{"compound": "Hf2NiGeSi", "space_group": "C2/m", "method": "r²SCAN", "orbital-resolved DOS at E_F for Hf 5d (eV⁻¹ per Hf atom)": 0.88, "orbital-resolved DOS at E_F for Ni 3d (eV⁻¹ per Ni atom)": 0.52, "orbital-resolved DOS at E_F for Ge 4s (eV⁻¹ per Ge atom)": 0.007, "orbital-resolved DOS at E_F for Ge 4p (eV⁻¹ per Ge atom)": 0.13, "orbital-resolved DOS at E_F for Si 3p (eV⁻¹ per Si atom)": 0.14}
{"compound": "KTi2H2F11", "space_group": "P-1", "method": "r2SCAN shifted to the HSE06 gap", "long-wavelength index of refraction": 1.49, "high-frequency dielectric constant ε_∞": 2.21, "index of refraction n for 589 nm light": 1.50, "birefringence Δn at long wavelengths": 0.014, "birefringence at 589 nm": 0.015, "Abbe number": 50}
{"compound": "Sr5OSe4", "space_group": "I4", "method": "r2SCAN+rVV10", "average QTAIM atomic volume of Sr [Å^3]": 19.4, "average QTAIM atomic volume of O [Å^3]": 23.0, "average QTAIM atomic volume of Se [Å^3]": 39.8}
{"compound": "RbAgRe2O8", "space_group": "C2/m", "method": "r²SCAN", "theoretical direct band gap with SOC [eV]": 2.96}
{"compound": "RbAu(SO4)2", "space_group": "C2/m", "method": "r²SCAN", "CBM effective mass [m_0]": 2.20}
{"compound": "AgPdF5", "space_group": "Immm", "method": "r²SCAN", "cell volume per atom [Å3/atom]": 15.1}
{"compound": "Ti2NiC", "space_group": "Cmcm", "method": "r²SCAN", "N(E_F) [per eV per atom]": 0.42}
{"compound": "Na2NdAcTe4", "space_group": "P2/m", "method": "r2SCAN+rVV10", "m_h* (⊥ bc plane) [m_0]": 0.47, "c-axis hole mass m_h,c [m_0]": 1.7, "m_h* along b [m_0]": 1.7}
{"compound": "NaIn(TeO3)2", "space_group": "Pbca", "method": "r²SCAN", "theoretical min. direct gap [eV]": 3.55, "theoretical band gap including spin-orbit coupling [eV]": 3.51}
{"compound": "KC3O5N4H", "space_group": "P-1", "method": "r²SCAN", "theoretical band gap E_g [eV]": 2.97}
{"compound": "Ca3Tl", "space_group": "Fm-3m", "method": "r²SCAN", "nearest-neighbour Ca–Ca distance [Å]": 3.49, "Ca–Tl nearest-neighbor distance [Å]": 3.49}
{"compound": "K2EuWO4(PO4)", "space_group": "Ibca", "method": "r²SCAN", "energy above the convex hull [meV/atom]": 0.0, "energy of cohesion [eV/atom]": 5.59, "mass per unit volume [g/cm^3]": 4.47, "formation energy with SOC [eV/atom]": -2.674}